Computed values

According to optB88-vdW, Ti3GeO8 (C222, no. 21) has an energy of mixing from TiO2 and GeO2 in the I41/amd structure of 6.547 meV/atom.
According to PET-MAD-S 1.6 (machine-learned potential), TiGe3O8 (C222) has an energy of mixing from TiO2 and GeO2 in the I41/amd structure of 17.72 meV/atom.